* α-cristobalite SiO2(101) with 4.9 single silanols per nm², C atom (in C2H7GaN; bonded to 2 H, C and Ga) of the adsorbed product of the step O-GaEt2* + NH3 → O-GaEt(NH2)* + C2H6 (earlier: GaEt3 binds at O-H and loses Et as C2H6), coverage 0.61 per nm²: HSE06 ΔSCF on r²SCAN+rVV10 geometries (remark: its lab check passed, but had no case like this; the product may have lower forms) C 1s core-level binding energy (CLBE, from the surface's pre-adsorption vacuum level, aligned to one measured peak) 289.98 eV